Simulation summary

- rhombohedral Ga7Sn6 (space group R-3m, no. 166): r²SCAN per-atom electron population of the occupied Ga(4s) states 1.3, Ga 4s-band center vs. EF (occupied states) -5.34 eV, per-atom electron population of the occupied Ga(4p) states 1.8, Ga 4p-band center vs. EF (occupied states) -4.53 eV, per-atom electron population of the occupied Sn(5s) states 1.6, Sn 5s-band center vs. EF (occupied states) -6.38 eV
- monoclinic MnZn6Ga2 (space group C2/m, no. 12): r²SCAN per-atom electron population of the occupied Mn(3d) states 5.8, Mn 3d-band center vs. EF (occupied states) -3.08 eV, per-atom electron population of the occupied Zn(3d) states 10, Zn 3d-band center vs. EF (occupied states) -8.02 eV, per-atom electron population of the occupied Ga(4s) states 1.5, Ga 4s-band center vs. EF (occupied states) -6.92 eV
- monoclinic Mg2InBi2 (space group P21/m, no. 11): r2SCAN+rVV10 per-atom electron population of the occupied In(5s) states 1.5, In 5s-band center vs. EF (occupied states) -4.60 eV, per-atom electron population of the occupied In(5p) states 1.8, per-atom electron population of the occupied Bi(6s) states 1.8, Bi 6s-band center vs. EF (occupied states) -10.80 eV, per-atom electron population of the occupied Bi(6p) states 4.1
- BaGaSn (space group P-6m2): r²SCAN per-atom electron population of the occupied Ba(5p) states 6.0, Ba 5p-band center vs. EF (occupied states) -14.01 eV, per-atom electron population of the occupied Ga(4s) states 1.2, Ga 4s-band center vs. EF (occupied states) -6.92 eV, per-atom electron population of the occupied Ga(4p) states 2.6, Ga 4p-band center vs. EF (occupied states) -2.77 eV
- tetragonal YRhBi2 (space group I4/mmm, no. 139): r2SCAN+rVV10 per-atom electron population of the occupied Bi(6p) states 3.3, Bi 6p-band center vs. EF (occupied states) -3.20 eV
- Mg6AgIn (space group P-6m2): r²SCAN per-atom electron population of the occupied Ag(4d) states 9.9, Ag 4d-band center vs. EF (occupied states) -5.22 eV, per-atom electron population of the occupied In(5s) states 1.7, In 5s-band center vs. EF (occupied states) -5.94 eV, per-atom electron population of the occupied In(5p) states 3.8, In 5p-band center vs. EF (occupied states) -2.82 eV
- monoclinic CsTl2PuCl6 (space group P21/c, no. 14): r2SCAN+U per-atom electron population of the occupied Pu(5f) states 5.2, plutonium 5f band centre (filled states only, valence band top at zero) -0.58 eV, per-atom electron population of the occupied Cl(3p) states 5.5, chlorine 3p band centre (filled states only, valence band top at zero) -2.69 eV
- triclinic CoNiPd2 (space group P-1, no. 2): r²SCAN per-atom electron population of the occupied Co(3d) states 7.6, Co 3d-band center vs. EF (occupied states) -2.99 eV, per-atom electron population of the occupied Ni(3d) states 8.8, Ni 3d-band center vs. EF (occupied states) -1.96 eV, per-atom electron population of the occupied Pd(4d) states 9.4, Pd 4d-band center vs. EF (occupied states) -3.16 eV
- ScPaTi2O8 (space group I-4): r²SCAN per-atom electron population of the occupied Ti(3d) states 2.0, titanium 3d band centre (filled states only, valence band top at zero) -3.00 eV, per-atom electron population of the occupied O(2p) states 4.8, oxygen 2p band centre (filled states only, valence band top at zero) -2.35 eV
- tetragonal La2Cu3InGe4 (space group P-4m2, no. 115): r²SCAN per-atom electron population of the occupied Ge(4p) states 3.0, Ge 4p-band center vs. EF (occupied states) -3.28 eV
- ZrCo3Ge2 (space group C2/m): r²SCAN per-atom electron population of the occupied Zr(4d) states 3.1, Zr 4d-band center vs. EF (occupied states) -2.50 eV, per-atom electron population of the occupied Co(3d) states 7.9, Co 3d-band center vs. EF (occupied states) -2.07 eV, per-atom electron population of the occupied Ge(4s) states 1.4, Ge 4s-band center vs. EF (occupied states) -9.64 eV
- Ru5Al4Sn (space group P4/mmm): r²SCAN per-atom electron population of the occupied Sn(5p) states 2.5, Sn 5p-band center vs. EF (occupied states) -4.63 eV